Calculated properties

cubic ZnTe, H<sub>i</sub>, charge +1, C3v symmetry, atom: the defect's H, with 1 Te and 1 Zn as neighbours / r2SCAN meta-GGA / bond angle Te-H-Zn 179 degrees